PET-OMat-S (machine-learned potential) gives the (11-20) surface of InBP2 in R3m (7.4 Å film) a surface energy of 0.14 J/m².

PET-OMAD-S (machine-learned potential) predicts that the (100) facet of orthorhombic TaVO5 in Pmn2_1, orthorhombic (film thickness 9.4 Å) has a surface energy of 0.63 J/m².